Simulation summary

AM05 predicts that BrPTi2 in P-6m2, hexagonal ((0001) biaxial strain, ε = -1%) has a DOS within ~0.2 eV of EF of 0.545 states/eV per atom and a mean Fermi velocity ⟨vF⟩ of 2.414 10⁵ m/s.
PBE gives Al3CoCu2 in Fmm2, orthorhombic a DOS within ~0.2 eV of EF of 0.488 states/eV per atom.
PBE gives C2NbV in P-6m2, hexagonal ((0001) biaxial strain, ε = -1.5%) a DOS within ~0.2 eV of EF of 0.769 states/eV per atom, a mean Fermi velocity ⟨vF⟩ of 2.961 10⁵ m/s, a degree of spin polarisation around EF of 2.66 %, a highest spin magnetic moment among all atomic sites of 0.481 Bohr magnetons, an E_strain of 9.608 meV per atom and an average of the two in-plane principal stresses (tension taken as positive) of -9.139 GPa.
LDA predicts that Ag2Li in P6/mmm, hexagonal has a DOS within ~0.2 eV of EF of 0.283 states/eV per atom and a mean Fermi velocity ⟨vF⟩ of 11.10 10⁵ m/s.
PBEsol gives ordered Hf0.5Zr0.5N in C2/m, monoclinic (+2.4% biaxial (010) strain at constant perpendicular cell length) a DOS within ~0.2 eV of EF of 0.324 states/eV per atom, an E_strain of 25.48 meV per atom and an average of the two in-plane principal stresses (tension taken as positive) of 14.14 GPa.
PBEsol gives Ag2CdSc in Fm-3m, cubic a DOS within ~0.2 eV of EF of 0.630 states/eV per atom and a mean Fermi velocity ⟨vF⟩ of 5.160 10⁵ m/s.
PBE predicts that CHf2MoN2 in P3m1, trigonal has a DOS within ~0.2 eV of EF of 0.373 states/eV per atom.
r2SCAN gives EuCa in P4/mmm (remark: not the ground state; doubtful) a DOS within ~0.2 eV of EF of 1.331 states/eV per atom and a degree of spin polarisation around EF of 29.11 %.